First-principles data

Task: estimate the PBEsol result for LaGd3Cd12 in P-6m2.
Answer: D(E) averaged from about 0.4 eV below to about 0.4 eV above EF 0.992 states/eV per atom, spin polarization ratio near the Fermi energy -43.30 %, highest Gamma-point phonon wavenumber of the calculated cell 147.4 cm⁻¹, largest local spin magnetic moment μ_spin 7.098 Bohr magnetons and mixing enthalpy with respect to P63/mmc GdCd3 and P63/mmc LaCd3 5.275 meV per atom

Q: What does MACE-MPA-0 (machine-learned potential) give for VNiGa2 in P4/mmm?
A: The formation enthalpy is -0.3 eV per atom.

Task: estimate the PBEsol result for the (001) surface of RuRh2 in I4/mmm (5.7 Å thick).
Answer: E_vac − EF 4.9 eV

Q: What does r2SCAN give for Pt at the Ir position (Pt_Ir) in CuIrS2 in P2_1/m (on 1 of 8 sublattice sites)?
A: The lattice constant a is 6.197 angstrom, the lattice parameter b is 3.586 angstrom, the lattice constant c is 6.943 angstrom, the average of the 6 shortest interatomic distances from the doping site is 2.428 angstrom and the ΔV_atom/V_atom is 0.238 %.